PBEsol run on L21 ScNi₂Al, Zn replacing Ni (Zn(Ni)), 1 in 16 finished: average DOS within approximately ±0.4 eV of the Fermi level = 0.602 states/eV per atom
r2SCAN run on Pt₃AuZn₂ intermetallic (space group No. 123), neutral Pt monovacancy (V(Pt)) (next to 4 Pt and 8 Zn), 24-atom cell finished: average DOS within approximately ±0.4 eV of the Fermi level = 0.312 states/eV per atom
PBEsol run on magnesium iridium rhodium germanide (Mg₄IrRhGe₂) (space group No. 187), Si replacing Ge (Si(Ge)) (next to 3 Ir), 1 in 8 (remark: doubtful) finished: average DOS within approximately ±0.4 eV of the Fermi level = 0.274 states/eV per atom
GAM run on MoAl₄ intermetallic (space group No. 8), Sn replacing Al (Sn(Al)) (site 6 of 7), 1 in 24 (remark: doubtful: this method may have relaxed the cell to another structure than the given one) finished: average DOS within approximately ±0.4 eV of the Fermi level = 0.342 states/eV per atom
HISS run on Y₆Rh₅Pd intermetallic (space group No. 65) finished: average DOS within approximately ±0.4 eV of the Fermi level = 0.394 states/eV per atom
HSE06 run on barium nickel oxide (Ba₂NiO₄) (space group No. 139) finished: average DOS within approximately ±0.4 eV of the Fermi level = 0.382 states/eV per atom, polycrystalline shear modulus in the Voigt-Reuss-Hill approximation = 54.87 GPa, E_VRH = 139.2 GPa, elastic constant C11 = 212.8 GPa, elastic constant C12 = 74.26 GPa, elastic constant C13 = 53.52 GPa
r2SCAN run on elpasolite Rb₂NaVF₆, neutral Na self-interstitial (Naᵢ), 30-atom cell finished: average DOS within approximately ±0.4 eV of the Fermi level = 0.330 states/eV per atom, spin polarisation near the Fermi level = 100 %, net μ_spin per cell = 7 μ_B, max. atomic spin moment ms = 2.259 μ_B
PBEsol run on BaSrGa₂Al₂ intermetallic (space group No. 99) finished: average DOS within approximately ±0.4 eV of the Fermi level = 0.351 states/eV per atom
HISS+SOC run on Mg3PdAl (space group Pmmn) finished: average DOS within approximately ±0.4 eV of the Fermi level = 0.304 states/eV per atom
r2SCAN+D3(BJ) run on Zr2TiIr2In3 (space group Amm2), Nb substituting for Zr, 1 in 6 finished: average DOS within approximately ±0.4 eV of the Fermi level = 0.444 states/eV per atom
r2SCAN run on niobium sulfide (NbS) (space group No. 164), Zr replacing Nb (Zr(Nb)), 1 in 18 finished: average DOS within approximately ±0.4 eV of the Fermi level = 0.594 states/eV per atom
vdW-DF-cx run on lanthanum zirconium tantalum nitride (LaZrTaN₃) (space group No. 11) finished: average DOS within approximately ±0.4 eV of the Fermi level = 0.326 states/eV per atom
HISS run on alpha-Ti₂O₃, Pb replacing Ti (Pb(Ti)), 1 in 16 finished: average DOS within approximately ±0.4 eV of the Fermi level = 0.054 states/eV per atom
HSE06 run on SiSn (space group Fmmm), neutral Sn vacancy, 32-atom cell finished: average DOS within approximately ±0.4 eV of the Fermi level = 0.165 states/eV per atom
r2SCAN run on tantalum tungsten nitride (Ta₂WN₃) (space group No. 187), neutral N monovacancy (V(N)) (next to 6 Ta), 24-atom cell finished: average DOS within approximately ±0.4 eV of the Fermi level = 0.339 states/eV per atom
PBEsol run on W₂TiSi₂C₅ (space group No. 160), B replacing C (B(C)) (site 3 of 5), 1 in 20 finished: average DOS within approximately ±0.4 eV of the Fermi level = 0.396 states/eV per atom
LDA run on MoRu₂ intermetallic (space group No. 156) finished: average DOS within approximately ±0.4 eV of the Fermi level = 0.930 states/eV per atom
vdW-DF2 run on V2MoFe (space group Fm-3m), Mn substituting for Fe, 1 in 8 finished: average DOS within approximately ±0.4 eV of the Fermi level = 0.736 states/eV per atom
TASK run on Ti₂Ni intermetallic (space group No. 227), Nb replacing Ti (Nb(Ti)) (6-fold site), 1 in 16 finished: average DOS within approximately ±0.4 eV of the Fermi level = 1.111 states/eV per atom
HSE06 run on Ru₃IrNiAl₅ intermetallic (space group No. 99), Cu replacing Ni (Cu(Ni)), 1 in 4 finished: average DOS within approximately ±0.4 eV of the Fermi level = 0.269 states/eV per atom
r2SCAN-L run on Mg2FeO4 (space group I41/amd), Co substituting for Mg, 1 in 8 finished: average DOS within approximately ±0.4 eV of the Fermi level = 0.344 states/eV per atom, spin polarisation near the Fermi level = 98.34 %, net μ_spin per cell = 17 μ_B, max. atomic spin moment ms = 3.507 μ_B
LDA run on L12 Ni₃Sn, Ca replacing Ni (Ca(Ni)), 16.7% Ca finished: average DOS within approximately ±0.4 eV of the Fermi level = 0.737 states/eV per atom
TPSS run on Hf₄Ti₃CN₆ (space group No. 160) finished: average DOS within approximately ±0.4 eV of the Fermi level = 0.342 states/eV per atom
rVV10 run on Fe₂SSe (space group No. 99), Cl replacing S (Cl(S)), 1 in 8 (remark: doubtful) finished: average DOS within approximately ±0.4 eV of the Fermi level = 0.763 states/eV per atom
r2SCAN run on tantalum aluminum carbide (Ta₄AlC₃) (space group No. 194), O replacing C (O(C)) (site 2 of 2), 16.7% O (remark: doubtful: the cells may differ in a second way, such as a distortion that only some of them made, so their differences needn't come from the stated change) finished: average DOS within approximately ±0.4 eV of the Fermi level = 0.344 states/eV per atom
PBEsol run on Pd3In (space group Pm-3m), Sb substituting for In, 1 in 8 finished: average DOS within approximately ±0.4 eV of the Fermi level = 0.705 states/eV per atom
OFR2 run on Mg3Pd4In2 (space group P-3m1), neutral In vacancy, 36-atom cell finished: average DOS within approximately ±0.4 eV of the Fermi level = 0.366 states/eV per atom
r2SCAN+SOC run on Cr3Si-type Nb₃Al, Rh replacing Nb (Rh(Nb)), 1 in 24 finished: average DOS within approximately ±0.4 eV of the Fermi level = 1.045 states/eV per atom
HSE06 run on yttrium rhodium germanide (YRh₄Ge₂) (space group No. 136), Cu replacing Rh (Cu(Rh)), 1 in 16 finished: average DOS within approximately ±0.4 eV of the Fermi level = 0.447 states/eV per atom
GAM run on PdPtSn intermetallic (space group No. 157), neutral C interstitial defect (Cᵢ), 27-atom cell finished: average DOS within approximately ±0.4 eV of the Fermi level = 0.269 states/eV per atom
MS1 run on uranium ruthenium antimonide (URuSb) (space group No. 189), Pt replacing Ru (Pt(Ru)) (next to 3 Sb and 6 U), 1 in 9 (remark: doubtful: the run may have ended in a false, metastable or unconverged electronic or spin state) finished: average DOS within approximately ±0.4 eV of the Fermi level = 1.746 states/eV per atom, spin polarisation near the Fermi level = 76.79 %, net μ_spin per cell = 20.6 μ_B, max. atomic spin moment ms = 2.179 μ_B
PBEsol run on TaNbCo₈Al₂ intermetallic (space group No. 156) finished: average DOS within approximately ±0.4 eV of the Fermi level = 1.229 states/eV per atom, spin polarisation near the Fermi level = -13.52 %, max. atomic spin moment ms = 0.901 μ_B